{"compound": "Mo(PF3)6 adsorbate on tetragonal MoSi2(112) (Si termination) precovered with PF3 at 1.8 nm⁻²", "system": "1.65 nm² surface supercell", "method": "rev-vdW-DF2", "remark": "the layer rearranges into a lower form than its reference", "longest Mo-P bond length in the adsorbate [Å]": 2.38, "longest F-P bond length in the adsorbate [Å]": 1.58}